First-principles data

| Crystal | Symmetry | System | Theory | Result |
|---|---|---|---|---|
| platinum(II) sulfide (PtS) | P42/m, #84 | -3% uniaxial deformation along [110] | r2SCAN meta-GGA | energy relative to the unstrained cell 7.717 meV/atom; uniaxial stress, positive in tension -4.721 GPa |
| Mg3Te2S | Cc, #9 | (001) plane strained biaxially by -1.5% | PET-MAD-S 1.6 (machine-learned potential) | energy relative to the unstrained cell 3.427 meV/atom; mean in-plane stress, positive in tension -1.251 GPa |